{"compound": "TmHfN₂", "space_group": "No. 227", "method": "DFT (r2SCAN)", "shear modulus [GPa]": 177, "Young's modulus [GPa]": 424}
{"compound": "NaTaPd₅", "space_group": "No. 123", "method": "DFT (r2SCAN)", "energy of formation [eV/atom]": -0.2}
{"compound": "LiSn₂Te₃", "space_group": "No. 166", "method": "r2SCAN+rVV10", "volume [Å³/atom]": 30}
{"compound": "Hf2N2S", "space_group": "P-3m1", "method": "HSE06 with spin-orbit coupling", "excess of the least direct gap over the band gap by HSE06 with spin-orbit coupling [eV]": 1.24, "narrowing of HSE06's band gap by spin-orbit coupling [eV]": 0.00}
{"compound": "NaTaB₃", "space_group": "No. 166", "method": "r2SCAN+rVV10", "volume [Å³/atom]": 12}
{"compound": "KAu₃S₂", "space_group": "No. 164", "method": "DD-RSH-CAM with spin-orbit coupling", "calculated excess of the least direct gap over the band gap by DD-RSH-CAM [eV]": 0.53}
{"compound": "K₁₄Ni₈Sn₉O₃₂", "space_group": "No. 1", "system": "neutral Va_Sn", "method": "r2SCAN+U", "change of the net moment by a vacancy [μB]": 0.00}
{"compound": "Zn₂P₂Se₆ (zinc phosphorus triselenide)", "space_group": "No. 12", "method": "hybrid DFT (HSE06)", "calculated least direct gap [eV]": 2.40, "calculated band gap with spin-orbit coupling [eV]": 2.10}
{"compound": "Zn₂SnSiN₄", "space_group": "No. 31", "system": "Va_N", "method": "the study of a defect in DD-RSH-CAM (on r2SCAN's structures)", "defect's donor level by DD-RSH-CAM, below the conduction-band bottom [eV]": 0.04, "distance of the anion vacancy's deepest level from a band edge, by DD-RSH-CAM [eV]": 0.46}
{"compound": "Ca₈Ga₂As₂Se₇", "space_group": "No. 164", "method": "r2SCAN+rVV10", "energy of formation [eV/atom]": -1.9}
{"compound": "InTa₄Se₈", "space_group": "No. 160", "method": "DFT (r2SCAN)", "energy of formation [eV/atom]": -0.9}
{"compound": "GdSc30NbTe16S32", "space_group": "P1", "method": "r2SCAN+rVV10", "volume [Å³/atom]": 25}
{"compound": "CuMg₈Zn₆AlTe₁₆", "space_group": "No. 121", "method": "DFT (r2SCAN)", "net moment [μB/atom]": 0.0}
{"compound": "La₃YS₆", "space_group": "No. 11", "method": "r2SCAN+rVV10", "volume [Å³/atom]": 24}
{"compound": "Hf2Zr2TiC3N2", "space_group": "C2/m", "method": "r2SCAN, from the Fermi surface", "mean plasma frequency [eV]": 5.33}
{"compound": "K₅As₄", "space_group": "No. 4", "method": "r2SCAN+rVV10", "energy of formation [eV/atom]": -0.5, "measured": "K5As4 (C2/m): formation enthalpy -452.7 kJ/mol (298 K)"}